DFT results

PBEsol gives Si3GeSn2 in I-4m2 (+1% (001) biaxial strain) an energy relative to the unstrained cell of 1.600 meV/atom and a mean in-plane stress, positive in tension of 1.102 GPa. PET-OMat-S (machine-learned potential) predicts that ScGaAlN3 in Imm2 (under uniaxial strain of +0.75% in the [010] direction) has an energy relative to the unstrained cell of 0.416 meV/atom and a uniaxial stress, positive in tension of 1.777 GPa. PBEsol predicts that In4N2PSb in P3m1 (-2% (0001) biaxial strain) (remark: doubtful) has an energy relative to the unstrained cell of 6.094 meV/atom. GFN1-xTB (tight binding) predicts that ordered Si0.5Ge0.5 in R-3m (+2% (11-20) biaxial strain) has an energy relative to the unstrained cell of 8.517 meV/atom and a mean in-plane stress, positive in tension of 2.886 GPa. EAM (force field) predicts that FePdPt2 in P4/mmm (+1.5% uniaxial strain along [110]) has an energy relative to the unstrained cell of 1.993 meV/atom and a uniaxial stress, positive in tension of 3.014 GPa. MEAM (force field) gives MoPd4 in R-3m (+0.75% biaxial strain in the (0001) plane) an energy relative to the unstrained cell of 1.348 meV/atom and a mean in-plane stress, positive in tension of 1.899 GPa. PET-OMat-S (machine-learned potential) gives sinoite (disilicon dinitride oxide) (under uniaxial strain of -1% in the [001] direction) an energy relative to the unstrained cell of 1.171 meV/atom and a uniaxial stress, positive in tension of -3.076 GPa. PBEsol gives PdP2O6 in Pmna (under uniaxial strain of +3% in the [100] direction) an energy relative to the unstrained cell of 4.161 meV/atom and a uniaxial stress, positive in tension of 3.367 GPa. PBEsol predicts that CoPS in Pmn21 (+1% uniaxial strain along [100]) has an energy relative to the unstrained cell of 1.001 meV/atom and a uniaxial stress, positive in tension of 2.461 GPa. GFN1-xTB (tight binding) predicts that rock-salt indium phosphide in Fm-3m (-2.25% uniaxial deformation along [111], cell otherwise fixed) has an energy relative to the unstrained cell of 4.198 meV/atom and a uniaxial stress, positive in tension of -3.206 GPa. PET-OMat-S (machine-learned potential) gives MnPd5 in P-62m (+4.5% [1-100]/[11-20] shear strain) (remark: not the ground state) an energy relative to the unstrained cell of 4.354 meV/atom and a shear stress of 1.687 GPa. PET-MAD-S 1.6 (machine-learned potential) gives alumina in R3m (+3% (0001) biaxial strain) an energy relative to the unstrained cell of 27.23 meV/atom and a mean in-plane stress, positive in tension of 15.06 GPa. PBEsol predicts that BaCa2Br6 in P-31m (+2.4% uniaxial deformation along [0001], cell otherwise fixed) has an energy relative to the unstrained cell of 1.415 meV/atom and a uniaxial stress, positive in tension of 0.522 GPa. PET-OMat-S (machine-learned potential) gives CsRbCaCl4 in I4mm (-2.4% (001) biaxial strain) an energy relative to the unstrained cell of 5.626 meV/atom and a mean in-plane stress, positive in tension of -1.113 GPa. r2SCAN gives K2YO6I in Fm-3m ((001) plane strained biaxially by +3%, remaining dimensions unchanged) an energy relative to the unstrained cell of 22.85 meV/atom and a mean in-plane stress, positive in tension of 7.986 GPa. HISS predicts that B1 indium arsenide (under uniaxial strain of -3% in the [110] direction) (remark: doubtful) has an energy relative to the unstrained cell of 5.669 meV/atom. r²SCAN-L gives Hf2GeN in P63/mmc (+1.2% biaxial strain in the (0001) plane) (remark: doubtful) an energy relative to the unstrained cell of 1.907 meV/atom. MEAM (force field) gives C15 TiCo2 (+5.4% [001]/[110] shear strain) an energy relative to the unstrained cell of 11.00 meV/atom and a shear stress of 5.417 GPa. PBEsol predicts that KGaSnS4 in I-4 (-0.75% (001) biaxial strain) has an energy relative to the unstrained cell of 0.385 meV/atom and a mean in-plane stress, positive in tension of -0.295 GPa. PET-OMat-S (machine-learned potential) predicts that magnesium oxide in Fm-3m (+2.4% (110) biaxial strain) has an energy relative to the unstrained cell of 11.96 meV/atom and a mean in-plane stress, positive in tension of 8.023 GPa. SOGGA predicts that zinc-blende BP in F-43m (-2.4% biaxial strain in the (111) plane) has an energy relative to the unstrained cell of 20.23 meV/atom and a mean in-plane stress, positive in tension of -12.16 GPa. r²SCAN+rVV10 gives ordered Mg0.4Cd0.6Se in I-4m2 (-0.5% (001) biaxial strain) an energy relative to the unstrained cell of 0.180 meV/atom and a mean in-plane stress, positive in tension of -0.211 GPa. PBEsol gives In3GaS3Se3 in R3 (-1% (0001) biaxial strain) an energy relative to the unstrained cell of 2.031 meV/atom and a mean in-plane stress, positive in tension of -1.452 GPa. PBEsol predicts that strontium orthogermanate in Ama2 (-3% (010) biaxial strain) has an energy relative to the unstrained cell of 8.767 meV/atom and a mean in-plane stress, positive in tension of -3.072 GPa. PET-MAD-S 1.6 (machine-learned potential) gives ordered InP0.75Sb0.25 in Amm2 (+1.5% (100) biaxial strain) an energy relative to the unstrained cell of 4.165 meV/atom and a mean in-plane stress, positive in tension of 1.576 GPa. rev-vdW-DF2 gives CdI2-type hafnium diselenide (under uniaxial strain of -1% in the [0001] direction) an energy relative to the unstrained cell of 0.377 meV/atom and a uniaxial stress, positive in tension of -0.426 GPa. PET-MAD-S 1.6+D3(BJ) (machine-learned potential) gives rutile tin dioxide in P42/mnm (+3.6% [001]/[110] shear strain) an energy relative to the unstrained cell of 4.684 meV/atom and a shear stress of 3.523 GPa. r2SCAN gives In3Al3NP5 in P3m1 (under uniaxial strain of +0.5% in the [1-100] direction) an energy relative to the unstrained cell of 0.165 meV/atom and a uniaxial stress, positive in tension of 0.534 GPa. HSE06 gives hexagonal yttrium disilicide (+3.6% uniaxial deformation along [1-100], cell otherwise fixed) (remark: doubtful) an energy relative to the unstrained cell of 2.494 meV/atom. r2SCAN predicts that Ag2AlBS4 in I-4 (-0.75% biaxial strain in the (001) plane) has an energy relative to the unstrained cell of 0.505 meV/atom and a mean in-plane stress, positive in tension of -0.601 GPa. r²SCAN+rVV10 predicts that TiS3 in Cmcm (-1.5% biaxial strain in the (010) plane) has an energy relative to the unstrained cell of 4.407 meV/atom and a mean in-plane stress, positive in tension of -2.573 GPa. PBEsol predicts that PbTe in P63/mmc (+2.4% biaxial strain in the (11-20) plane, other dimensions held) has an energy relative to the unstrained cell of 12.29 meV/atom and a mean in-plane stress, positive in tension of 2.284 GPa.